{"compound": "honeycomb Na₂IrO₃", "system": "(001) face, slab: large", "method": "r²SCAN", "hydrogen adsorption energy calculated with the r²SCAN functional [eV]": -0.304}
{"compound": "Nb₆Si₅", "space_group": "Ibam", "method": "r²SCAN", "volume per atom [Å³/atom]": 15.7}
{"compound": "CuPt-ordered In₂SbAs", "method": "r2SCAN+rVV10", "density ρ [g cm⁻³]": 5.64, "energy relative to the most stable decomposition products [meV per atom]": 27, "cohesive energy E_c [eV per atom]": 3.04, "DOS(E_F) [per eV per atom]": 0.01}
{"compound": "YScO₃", "space_group": "Ibca", "method": "r²SCAN", "magnetic moment [μB per atom]": 0.00}
{"compound": "defect chalcopyrite ZnGa₂S₄", "system": "(100) face", "method": "r2SCAN+rVV10", "remark": "about 0.6 eV less on a face of like energy", "electron affinity (semilocal DFT) [eV]": 4.42, "VBM depth below vacuum (semi-local functional) [eV]": 7.36}
{"compound": "InS", "space_group": "I4/mmm", "system": "Liᵢ", "method": "a hydrogen-like model (on r2SCAN's band mass)", "remark": "a hydrogen-like estimate", "donor level below the CBM [eV]": 0.00, "ionization energy of the deepest defect level, measured from the nearer band edge [eV]": 0.00}
{"compound": "MgGeAs₂", "space_group": "I4̄2d", "system": "(100) face", "method": "r²SCAN", "surface energy γ [J m-2]": 0.79}
{"compound": "AsIO₅", "space_group": "Cc", "system": "Sn_As", "method": "the study of a defect in DD-RSH-CAM (with r2SCAN's lattice and size correction)", "E_C − E_D (DD-RSH-CAM) [eV]": 3.94, "DD-RSH-CAM acceptor transition level of the defect relative to the valence band maximum [eV]": 1.50, "DD-RSH-CAM energy separation between the deepest defect level and the nearer of the VBM and CBM [eV]": 1.50}